{"formula": "wurtzite GaN", "sg": "P63mc", "case": "As on Ga's site, charge +1, spin 1/2, about C3v symmetry, nucleus: Ga with 4 N at 1.93 to 2.01 Å, 3.86 Å from the atom with the most spin, mean of 6 alike", "xc": "r²SCAN on HSE06 geometries", "remark": "this charge is never the stable one", "nuclear quadrupole coupling constant (NQCC) of gallium-69 [MHz]": 17.9, "∫(ρ↑ − ρ↓) dV over the atom's Voronoi cell [electrons]": 0.000}
{"formula": "ZnGaInO4", "sg": "P2/m, no. 10", "case": "defect pair of Si replacing Ga and the Zn vacancy, Ga and Zn ordered in rows, charge 0, spin 1/2, about C1 symmetry, nucleus: Ga with 4 O at 1.83 to 1.88 Å, 2.45 Å from the atom with the most spin", "xc": "HSE06 hybrid DFT", "remark": "this charge is never the stable one", "nuclear quadrupole coupling constant (NQCC) of gallium-69 [MHz]": -17.9, "asymmetry parameter of the electric-field-gradient (EFG) tensor": 0.55, "∫(ρ↑ − ρ↓) dV over the atom's Voronoi cell [electrons]": -0.005, "site-projected net spin of s character (PAW sphere) [electrons]": -0.003, "site-projected net spin of p character (PAW sphere) [electrons]": -0.005, "d-projected spin magnetization within the atom's PAW sphere [electrons]": 0.002}